Compound	Symmetry	Case	Method	Remark	Result
Si(100)-2×1 with the dangling bond of every dimer atom saturated by one H	-	etch step (*Si)2(*SiH)SiI + I2(g) → (*Si)(*SiH)SiI2 + *SiI (I2 breaking the Si-Si back bond), 1.18 nm² cell	r2SCAN+rVV10	not checked against measurements	initial-state adsorption energy Ead (negative for binding) -0.40 eV; E(product) − E(separated reactants) 0.56 eV
wurtzite AlN	P63mc	Hf on Al's site next to a vacancy of Al, charge -2, atom: Hf with 5 N at 1.93 to 2.49 Å, part of the defect	HSE06 ΔSCF on r2SCAN geometries	such values missed their lab check, which had only other elements; the frozen core may make Hf's shifts 10 to 20% too large	Hf 4f XPS chemical shift vs. Hf on the Al site (q = +1) -1.79 eV
PdSi	Pnma	free-standing [010] nanowire (d = 0.47 nm), 4 atoms per repeat, as Pd2Si2, 300 K, current along the wire	RPBE on rescaled r2SCAN geometries	not checked against measurements	conductance in the ballistic limit (Fermi energy shifted by -0.2 eV) 1.99 G₀; conductance in the ballistic limit (Fermi energy shifted by -0.1 eV) 1.87 G₀; conductance in the ballistic limit (Fermi energy shifted by +0.1 eV) 2.27 G₀; conductance in the ballistic limit (Fermi energy shifted by +0.2 eV) 2.98 G₀
antipolar orthorhombic (Pbca) ZrO2 co-doped with 6.25 cat.% Ca and 12.5 cat.% Nb	-	stress-free, one quasi-random Zr26Nb4Ca2O64 cell	r2SCAN+rVV10	not checked against measurements	shortest edge length of the pseudo-cubic unit cell 5.025 Å; intermediate edge length of the pseudocubic cell 5.085 Å; longest pseudocubic lattice parameter 5.256 Å